1. Au2 V1 (space group Immm, No. 71), at 600 K: r²SCAN frequency below which heat is carried (50%) 48 cm-1, frequency below which heat is carried (90%) 83 cm-1